compound  symmetry  theory  remark  result
Ca3Y3As2PS3  Cm, #8  AM05  -  calculated bandgap 0.38 eV
Cu3AsS4  P-43m, #215  r2SCAN+rVV10+SOC  doubtful: the average over energy may be far from the value at the Fermi level itself, and can even change the other way  DOS near E_F (about ±0.4 eV) 0.334 states/eV per atom
CaIrO4  P21/c, #14  PBEsol  -  mean atomic volume 11.6 A^3/atom
YNbSn  P4/nmm, #129  PBEsol  doubtful: the cell is unstable against strain in DFT  stiffness matrix element C11 96.97 GPa; stiffness matrix element C12 126.2 GPa; stiffness matrix element C13 66.91 GPa; stiffness matrix element C33 176.5 GPa; stiffness matrix element C44 50.25 GPa